First-principles data

According to HISS, orthorhombic MoCu (Pmma, #51) has a calculated bandgap of 0.00 eV.
At the evGW0@r²SCAN level, hexagonal GeC (P6_3/mmc, #194) shows a calculated bandgap of 0.92 eV.
At the DFT-r2SCAN level, monoclinic BaSiAs2O8 (C2/m, #12) shows a mean atomic volume of 13.4 Å3/atom.
At the WC level, tetragonal Tl2MnSiTe4 (I-42m, #121) shows a maximum local spin moment of 4.095 μB.
According to rev-vdW-DF2, trigonal ZrAs2O6F2 (P-3m1, #164) (uniaxial strain ε = +1.2% along [0001]) has a mean atomic volume of 15.2 Å3/atom.
According to DFT-HSE06, tetragonal SrMnAl6 (P4/mmm, #123) has a density of states N(E) averaged over approximately E_F ± 0.2 eV of 0.320 states/eV per atom, a degree of spin polarisation around E_F of -24.25 % and a maximum local spin moment of 3.826 μB.
According to TASK, trigonal HfV2SSe5 (P3m1, #156) (lattice parameters set to HfZr2SSe5 values) has a density of states N(E) averaged over approximately E_F ± 0.2 eV of 0.659 states/eV per atom, a degree of spin polarisation around E_F of 81.35 % and a maximum local spin moment of 1.907 μB.
According to r²SCAN+SOC, tetragonal URhGa5 (P4/mmm, #123) has a calculated bandgap of 0.00 eV.
At the r²SCAN-L level, rhombohedral Sn2Hg2S3Te (R3m, #160) (lattice parameters set to Pb2Hg2S3Te values) shows a calculated bandgap of 0.21 eV.
At the DFT-PBEsol level, tetragonal TaFe6Ga (P4/mmm, #123) (uniaxial strain ε = -3% along [001]) shows a cell parameter a of 3.594 angstrom, a c-axis lattice parameter of 7.364 angstrom, a ρ_calc of 10.23 g/cm^3, an average distance from each atom to its closest neighbor of 2.516 angstrom, a smallest first-neighbour distance of tantalum of 2.541 angstrom and a maximum distance from Ta to its first-shell neighbors of 2.639 angstrom.
According to DFT-r2SCAN, orthorhombic PdSn (Pnma, #62) (uniaxial strain ε = +1.6% along [010]) has a maximum distance from Sn to its first-shell neighbors of 2.816 angstrom and a ⟨ε_⊥⟩ of -0.708 %.
According to DFT-r2SCAN, orthorhombic Au2FeGeSe4 (Pmn2_1, #31) (remark: not the ground state) has a net magnetic moment μ of 0.46 μB/atom.
According to r²SCAN+D3(BJ), monoclinic C10H10Cl6IN2P (C2/m, #12) has a calculated bandgap of 2.25 eV.
At the PET-OMat-S (machine-learned potential) level, trigonal HfZrSi2C4 (P3m1, #156) shows a lowest ω_opt(Γ) (< 0 if imaginary) of 41.39 cm-1.
At the MACE-MPA-0+D3(BJ) (machine-learned potential) level, trigonal Li2TiBr6 (P-31m, #162) shows a lowest ω_opt(Γ) (< 0 if imaginary) of 62.32 cm-1.
At the SevenNet-l3i5 (machine-learned potential) level, tetragonal Y4IrNi3 (I4/mmm, #139) shows a mean atomic volume of 19.8 Å3/atom.